## BaCaOsO6 (P3)
MACE-MPA-0 (machine-learned potential) results
transverse speed of sound in a polycrystal: 2.233 km/s
elastic Debye temperature: 309.3 K

## monoclinic ordered Hf$_{0.25}$Zr$_{0.75}$Ta$_{0.5}$Nb$_{0.5}$Ge (C2, #5)
SevenNet-l3i5 (machine-learned potential) results
transverse speed of sound in a polycrystal: 2.319 km/s
elastic Debye temperature: 292.1 K

## orthorhombic TiZrGe (Pmm2, #25)
DFT-PBEsol results
transverse speed of sound in a polycrystal: 2.891 km/s
elastic Debye temperature: 368.7 K

## ZnCd3Te4 (Pmm2)
DFT-PBEsol results
transverse speed of sound in a polycrystal: 1.656 km/s
elastic Debye temperature: 173.4 K

## rhombohedral BaCaBiSbO$_6$ (R3, #146)
DFT-PBEsol results
transverse speed of sound in a polycrystal: 2.880 km/s
elastic Debye temperature: 389.8 K

## orthorhombic CsRbAuAs (Ama2, #40)
DFT-PBEsol results
transverse speed of sound in a polycrystal: 1.053 km/s
elastic Debye temperature: 109.1 K

## CsRbV2N4 (F-43m)
DFT-PBEsol results
transverse speed of sound in a polycrystal: 3.026 km/s
elastic Debye temperature: 389.1 K

## orthorhombic W$_3$Pt$_6$CoCu$_2$ (Cmmm, #65)
EAM (force field) results
transverse speed of sound in a polycrystal: 1.634 km/s
elastic Debye temperature: 224.5 K

## BaTl2Se4 (Cccm)
rev-vdW-DF2 results
transverse speed of sound in a polycrystal: 1.444 km/s
elastic Debye temperature: 149.1 K

## triclinic ordered AuSeBr$_{0.25}$Cl$_{0.75}$ (P1, #1)
rVV10 results
transverse speed of sound in a polycrystal: 1.165 km/s
elastic Debye temperature: 128.9 K

## Sc2S2Te (Immm)
DFT-PBEsol results
transverse speed of sound in a polycrystal: 2.883 km/s
elastic Debye temperature: 329.7 K

## rhombohedral NiPt$_3$As$_8$ (R$\bar{3}$, #148)
SevenNet-l3i5 (machine-learned potential) results
transverse speed of sound in a polycrystal: 2.200 km/s
elastic Debye temperature: 280.5 K

## monoclinic ordered IrSi$_{0.5}$Ge$_{1.5}$ (Pm, #6)
PET-OMat-S (machine-learned potential) results
transverse speed of sound in a polycrystal: 2.414 km/s
elastic Debye temperature: 312.1 K

## tetragonal RhCd$_2$ (P4/mmm, #123)
hybrid DFT (HSE06) results
transverse speed of sound in a polycrystal: 2.258 km/s
elastic Debye temperature: 272.5 K

## orthorhombic zirconium germanate (Cmmm, #65)
DFT-PBEsol results
transverse speed of sound in a polycrystal: 4.355 km/s
elastic Debye temperature: 647.9 K

## monoclinic Pb$_6$Se$_3$S$_2$ (C2/m, #12)
PET-OMat-S (machine-learned potential) results
transverse speed of sound in a polycrystal: 1.404 km/s
elastic Debye temperature: 150.4 K